wurtzite AlN (P63mc), interstitial Al, net spin 0 μB at charge +1 and 1 μB at charge 0 by DD-r2SCAN (remark: such values missed their lab check) => reorganisation energy λ for q = +1, starting at the q = 0 equilibrium geometry 1.06 eV, Huang–Rhys factor on the q = +1 potential energy surface, starting from the q = 0 structure 27, effective harmonic phonon energy of the q = +1 potential energy curve in the +1/0 configuration coordinate diagram 34 meV, reorganisation energy λ for q = 0, starting at the q = +1 equilibrium geometry 1.03 eV, Huang–Rhys factor on the q = 0 potential energy surface, starting from the q = +1 structure 23, effective harmonic phonon energy of the q = 0 potential energy curve in the +1/0 configuration coordinate diagram 39 meV
hexagonal La2O3 (P-3m1), interstitial O, net spin 1 μB at charge -1 and 0 μB at charge -2 by r2SCAN meta-GGA (remark: one charge is never the lowest (negative U); from an extrapolated curve; such values missed their lab check) => reorganisation energy λ for q = -1, starting at the q = -2 equilibrium geometry 0.94 eV, Huang–Rhys factor on the q = -1 potential energy surface, starting from the q = -2 structure 35
C-type Y2O3, Zr_{Y}, on the Y site with 6 O neighbours at a mean 2.28 Å, net spin 1 μB at charge 0 and 0 μB at charge -1, in a metastable form at charge -1 by r2SCAN meta-GGA (remark: such values missed their lab check) => reorganisation energy λ for q = 0, starting at the q = -1 equilibrium geometry 0.96 eV, Huang–Rhys factor on the q = 0 potential energy surface, starting from the q = -1 structure 28, effective harmonic phonon energy of the q = 0 potential energy curve in the 0/-1 configuration coordinate diagram 28 meV, effective harmonic phonon energy of the q = -1 potential energy curve in the 0/-1 configuration coordinate diagram 29 meV
Si, Si_{i}-Zn_{Si} complex, net spin 0 μB at charge +2 and 1 μB at charge +1 by HSE06 hybrid DFT (remark: it has rearranged away from the named sites; such values missed their lab check) => reorganisation energy λ for q = +2, starting at the q = +1 equilibrium geometry 0.01 eV, Huang–Rhys factor on the q = +2 potential energy surface, starting from the q = +1 structure 0.33, effective harmonic phonon energy of the q = +2 potential energy curve in the +2/+1 configuration coordinate diagram 33 meV, reorganisation energy λ for q = +1, starting at the q = +2 equilibrium geometry 0.01 eV, Huang–Rhys factor on the q = +1 potential energy surface, starting from the q = +2 structure 0.33, effective harmonic phonon energy of the q = +1 potential energy curve in the +2/+1 configuration coordinate diagram 33 meV
monoclinic HfO2 (P21/c, no. 14), H_{i}-Ba_{Hf} complex, net spin 1 μB at charge -2 and 0 μB at charge -3 by DD-r2SCAN (remark: one charge is never the lowest (negative U); such values missed their lab check) => reorganisation energy λ for q = -2, starting at the q = -3 equilibrium geometry 1.53 eV, Huang–Rhys factor on the q = -2 potential energy surface, starting from the q = -3 structure 52, effective harmonic phonon energy of the q = -2 potential energy curve in the -2/-3 configuration coordinate diagram 26 meV, reorganisation energy λ for q = -3, starting at the q = -2 equilibrium geometry 2.09 eV, Huang–Rhys factor on the q = -3 potential energy surface, starting from the q = -2 structure 64, effective harmonic phonon energy of the q = -3 potential energy curve in the -2/-3 configuration coordinate diagram 30 meV
beta-Si3N4, O_{N}-Al_{Si} complex, on the N site with 3 Si neighbours at a mean 1.73 Å, net spin 1 μB at charge -1 and 0 μB at charge -2 by HSE06 hybrid DFT (remark: one charge is never the lowest (negative U); the pair isn't bound at some charges; such values missed their lab check) => reorganisation energy λ for q = -1, starting at the q = -2 equilibrium geometry 1.28 eV, Huang–Rhys factor on the q = -1 potential energy surface, starting from the q = -2 structure 26, effective harmonic phonon energy of the q = -1 potential energy curve in the -1/-2 configuration coordinate diagram 43 meV, reorganisation energy λ for q = -2, starting at the q = -1 equilibrium geometry 1.34 eV, Huang–Rhys factor on the q = -2 potential energy surface, starting from the q = -1 structure 26, effective harmonic phonon energy of the q = -2 potential energy curve in the -1/-2 configuration coordinate diagram 47 meV
corundum (Al2O3), V_{O}-C_{Al} complex, net spin 0 μB at charge +1 and 1 μB at charge 0, in a metastable form at charge 0 by HSE06 hybrid DFT (remark: one charge is never the lowest (negative U); such values missed their lab check) => reorganisation energy λ for q = +1, starting at the q = 0 equilibrium geometry 1.66 eV, Huang–Rhys factor on the q = +1 potential energy surface, starting from the q = 0 structure 20, effective harmonic phonon energy of the q = +1 potential energy curve in the +1/0 configuration coordinate diagram 76 meV, reorganisation energy λ for q = 0, starting at the q = +1 equilibrium geometry 1.57 eV, Huang–Rhys factor on the q = 0 potential energy surface, starting from the q = +1 structure 21, effective harmonic phonon energy of the q = 0 potential energy curve in the +1/0 configuration coordinate diagram 66 meV
stibnite Sb2S3 (Pnma, no. 62), Y_{Sb}, on the 4c site with 5 S neighbours at a mean 2.70 Å by r2SCAN+rVV10 with HSE06 band edges (remark: unreliable, as a larger cell changes the relaxation energy greatly) => relaxation energy for hole capture in charge state -2 0.46 eV, average phonon energy for hole capture in charge state -2 15 meV
HfZrO4 (Pc), Al on Zr's site next to interstitial H, net spin 0 μB at charge 0 and 1 μB at charge -1 by HISS (remark: one charge is never the lowest (negative U); from an extrapolated curve; such values missed their lab check) => reorganisation energy λ for q = -1, starting at the q = 0 equilibrium geometry 0.98 eV, Huang–Rhys factor on the q = -1 potential energy surface, starting from the q = 0 structure 21
anatase TiO2 (I41/amd), Cr on Ti's site, net spin 2 μB at charge +2 and 1 μB at charge +1 by r2SCAN meta-GGA (remark: the same atoms are lower as another defect; the spin is unsure; from an extrapolated curve; such values missed their lab check) => reorganisation energy λ for q = +2, starting at the q = +1 equilibrium geometry 0.72 eV, Huang–Rhys factor on the q = +2 potential energy surface, starting from the q = +1 structure 16
gallium arsenide (GaAs), Mo_{i}, net spin 2 μB at charge +2 and 1 μB at charge +1 by DD-r2SCAN (remark: such values missed their lab check) => reorganisation energy λ for q = +2, starting at the q = +1 equilibrium geometry 0.15 eV, Huang–Rhys factor on the q = +2 potential energy surface, starting from the q = +1 structure 11, effective harmonic phonon energy of the q = +2 potential energy curve in the +2/+1 configuration coordinate diagram 13 meV, reorganisation energy λ for q = +1, starting at the q = +2 equilibrium geometry 0.16 eV, Huang–Rhys factor on the q = +1 potential energy surface, starting from the q = +2 structure 11, effective harmonic phonon energy of the q = +1 potential energy curve in the +2/+1 configuration coordinate diagram 14 meV
zinc selenide (ZnSe), P_{Se}, net spin 1 μB at charge 0 and 0 μB at charge -1 by HISS (remark: from an extrapolated curve; such values missed their lab check) => reorganisation energy λ for q = 0, starting at the q = -1 equilibrium geometry 0.38 eV, Huang–Rhys factor on the q = 0 potential energy surface, starting from the q = -1 structure 22